Calculated properties

We ran HSE06 on an O vacancy near the interface of SiO₂ on relaxed Si₀.₅Ge₀.₅(001) (0.1 Å into the Si0.5Ge0.5 from interface 1, total charge 0, reaction: Si-Si + H2 → Si-H + H-Si) (remark: one path at one site in one model; the reactants have a lower arrangement; not checked against measurements) and found that its formation energy of the initial state from the neutral site and gas-phase H₂ is 0.74 eV.
We ran r²SCAN+rVV10 on an O vacancy near the interface of amorphous ZrO2 on amorphous Al2O3 (0.6 Å into the amorphous ZrO2 from interface 1, total charge 0, reaction: the O vacancy + H2 → 2 H on its cations) (remark: one path at one site in one model; the H2 is bound to the site; an end point may not be fully relaxed; the start is hardly a minimum; not checked against measurements) and found that its formation energy of the initial state from the neutral site and gas-phase H₂ is 0.36 eV.